Computed values

r2SCAN+rVV10 gives Sn2SSe3 (space group P3m1) a cell volume per atom of 24.4 Å³ per atom.
WC gives Pd4CoIr7 (space group C2) a density of states N(E) averaged over approximately EF ± 0.4 eV of 1.181 states/eV per atom, a spin polarisation near the Fermi level of -0.71 % and a largest local spin magnetic moment μ_spin of 1.761 Bohr magnetons.